Computed values

1. (101)-oriented α-cristobalite SiO$_2$ with 4.9 single surface silanol groups per square nanometer, etch step (*NH)2(*O)SiF + HF(g) + HF(g) → (*NH)2SiF2 + *OH + HF(g) (HF breaking the Si-O back bond, with a second HF as the proton's relay; NH in place of two of the site's O neighbours), 1.63 nm² supercell: r²SCAN+rVV10 (remark: the saddle covers only a later part of the step) barrier ZPE correction (referenced to the adsorbed initial state) -0.01 eV, zero-point energy correction to the TS energy with respect to the isolated reactants 0.15 eV
2. β-Si$_3$N$_4$(10$\bar{1}$0) with surface group densities of 4.5 nm⁻² for NH$_2$ and 4.5 nm⁻² for NH, etch step (*N)SiF3 + H2O(g) → *NH + SiF3(OH)(g) (H2O breaking the last Si-N back bond; once the site has reacted with 2 HF; the site also has a dative bond to *NH2), 1.32 nm² supercell: r²SCAN+rVV10 barrier ZPE correction (referenced to the adsorbed initial state) -0.04 eV, zero-point energy correction to the TS energy with respect to the isolated reactants 0.04 eV, ZPE correction to the reactant adsorption energy 0.08 eV, ΔE$_{ZPE}$ (separated reactants → separated products) 0.01 eV
3. hydroxylated bixbyite In$_2$O$_3$(111) with 3.4×10¹⁴ cm⁻² bridging OH groups, reaction O-H* + SnMe(NMe2)3 → O-SnMe(NMe2)2* + HNMe2 (first ligand exchange), surface cell area 1.78 nm²: r²SCAN+rVV10 (remark: the saddle may be that of another motion) zero-point contribution to the activation energy from an intermediate 0.00 eV, ZPE correction to the transition state energy, referenced to the separated reactants 0.03 eV
4. unmodified (001) face of monoclinic-phase HfO$_2$, etch step *HfCl + HCl(g) → *HfCl-Cl + H (on 1 O), where Cl is shared with Hf (HCl splitting its H-Cl bond; once the site has reacted with 1 HCl), surface unit cell of 1.06 nm²: r²SCAN+rVV10 (remark: the surface is metastable, as it has a lower form) ZPE correction to E$_a$ (from the adsorbed state) -0.04 eV, ZPE correction to the transition-state energy (vs. separated reactants) 0.01 eV, zero-point correction to the adsorption energy before reaction 0.05 eV, zero-point contribution to the reaction energy, referenced to the separated reactants and taken to the product 0.15 eV
5. clean Si(111)-(2×2) with adatoms, reaction Si(SiH3)4(g) → Si(SiH3)3* + SiH3* (dissociative adsorption; Si(SiH3)3 goes to the Si adatom and SiH3 to the Si rest atom) at an adatom and the nearest rest atom (bare Si and bare Si), surface cell area 1.54 nm²: r²SCAN+rVV10 zero-point vibrational contribution to the activation energy out of the adsorbed precursor state -0.01 eV, ZPE correction to the transition state energy, referenced to the separated reactants -0.01 eV, zero-point energy correction to the adsorption energy before reaction 0.00 eV, ΔE$_{ZPE}$ of the product state, referenced to the separated reactants 0.04 eV
6. clean Ge(111)-(2×2) with adatoms, reaction SiCl4(g) → SiCl3* + Cl* (dissociative adsorption; SiCl3 goes to the Ge rest atom and Cl to the Ge adatom) at an adatom and the nearest rest atom (bare Ge and bare Ge), surface cell area 1.66 nm²: r²SCAN+rVV10 zero-point vibrational contribution to the activation energy out of the adsorbed precursor state -0.01 eV, ZPE correction to the transition state energy, referenced to the separated reactants 0.00 eV, zero-point energy correction to the adsorption energy before reaction 0.01 eV, ΔE$_{ZPE}$ of the product state, referenced to the separated reactants 0.02 eV
7. (0001) surface of α-Al$_2$O$_3$, hydroxylated with 15.3 bridging OH per nm², reaction O-H* + In(acac)3 → O-In(acac)2* + Hacac (first ligand exchange), 1.37 nm² surface cell: r²SCAN+rVV10 (remark: crowded by its periodic images) ZPVE correction to ΔE‡ referenced to the adsorbed reactants -0.04 eV, ZPE correction to the TS energy (relative to separated reactants) -0.05 eV
8. bare anatase TiO$_2$(001), etch step CH3F(g) → CH3 (on 1 O) + F (on 1 Ti), with the surface's Ti-O parted (CH3F breaking its C-F bond), surface unit cell of 1.28 nm²: r²SCAN+rVV10 (remark: the saddle covers only a later part of the step; the surface is metastable, as it has a lower form) ZPE correction to E$_a$ (from the adsorbed state) -0.07 eV, ZPE correction to the transition-state energy (vs. separated reactants) 0.00 eV
9. 2×2-reconstructed AlN(0001) surface with N adatoms and H coverage, reaction GeH4(g) + H* → GeH3* + H2(g) (exchange with a surface group; the molecule's H atom bonds to the surface group's H atom, and the rest of the molecule stays on the surface) at a surface N adatom, surface cell area 1.00 nm²: r²SCAN+rVV10 zero-point vibrational contribution to the activation energy out of the adsorbed precursor state -0.08 eV, ZPE correction to the transition state energy, referenced to the separated reactants -0.06 eV, zero-point energy correction to the adsorption energy before reaction 0.03 eV
10. clean cation-polar (A) GaAs(111)-2×2 surface, reaction AsH2C(CH3)3(g) → AsHC(CH3)3* + H* (dissociative adsorption; AsHC(CH3)3 goes to the Ga atom and H to the As atom) at two bonded surface atoms (bare Ga and bare As), surface cell area 1.66 nm²: r²SCAN+rVV10 zero-point vibrational contribution to the activation energy out of the adsorbed precursor state -0.10 eV, ZPE correction to the transition state energy, referenced to the separated reactants -0.09 eV, zero-point energy correction to the adsorption energy before reaction 0.01 eV, ΔE$_{ZPE}$ of the product state, referenced to the separated reactants -0.01 eV